Calculated properties

Compound	Symmetry	System	Functional	Remark	Result
Al3As2Sb	Imm2	Si-for-Sb substitution, substituted fraction x = 1/5	PBE+D3(BJ)	doubtful: it includes the strain energy of another functional's geometry	substitution energy 1.13 eV
Pb2SeTe	R-3m	(11-20) surface, 8.9 Å film	DFT-PBE	-	ionization potential 4.70 eV
(10-10)-oriented In4Li5 surface	P-3m1	8.2 Å thick	DFT (LDA)	doubtful: it includes the strain energy of another functional's geometry	surface formation energy 0.78 J/m²
B2 LuAu	Pm-3m	(110) surface, 9.8 Å film	LDA (VWN)	doubtful	N(E) within ~0.2 eV of EF 0.661 states/eV per atom
zinc chloride	R-3m	two-dimensional crystal, 4L	HSE06@PBE	-	electron affinity (EA) 3.13 eV
MgSiN2	P3m1	(11-20) surface, 9.3 Å film	DFT-r2SCAN	-	electron affinity (EA) 2.66 eV
(001)-oriented CuTi2 surface	I4/mmm	5.3 Å thick	MACE-MPA-0 (machine-learned potential)	-	surface formation energy 2.19 J/m²
HfZr3S8	P-3m1	sheet, 1 layer	PBE+D3(BJ)	-	computed minimum direct band gap 1.092 eV